Calculated properties

Na3Dy4CuPd24O32 [Imm2] by hybrid DFT (HSE06) (remark: 4f levels left out) → calculated band gap 0.47 eV
thulium silver sulfide TmAgS2 [I41md] by hybrid DFT (HSE06) (remark: 4f levels left out) → calculated band gap 1.89 eV
Al2AsP [I-42d] by HSE06+D3 → calculated band gap 2.09 eV
copper beryllium tin sulfide Cu2BeSnS4 [I-4] by hybrid DFT (HSE06) → calculated band gap 1.74 eV